{"formula": "Ni₂PtCoFe₂", "sg": "P4mm", "case": "-1.6% biaxial strain in the (110) plane", "xc": "PET-OMat-S (machine-learned potential)", "E_strained − E_unstrained [meV/atom]": 3.794, "mean in-plane stress σ∥ (positive = tensile) [GPa]": -3.291}
{"formula": "AlGa₃NAs₃", "sg": "Pm", "case": "+1% biaxial strain in the (001) plane, other dimensions held", "xc": "HSE06", "E_strained − E_unstrained [meV/atom]": 1.910, "mean in-plane stress σ∥ (positive = tensile) [GPa]": 1.808}